First-principles data

When an O atom (bonded to 3 Ga and 1 Zn; 3.04 Å from the defect) at an O vacancy holding one H (charge -1; as H on metal; the missing O was bonded to 1 In and 3 Zn; nearest metals In at 1.6 Å, In at 1.8 Å, Zn at 2.0 Å, Zn at 3.6 Å and In at 3.9 Å) in amorphous InGaZnO4 generated with a cooling rate of 270 K/ps is calculated with LAK on r2SCAN geometries (remark: such values missed their lab check; a learned potential made the glass; metals trap two of the electrons, and in HSE06 such forms are almost never as stable as charge +1; includes a lasting rearrangement of the glass), the NQCC C_Q for ¹⁷O is -3.25 MHz.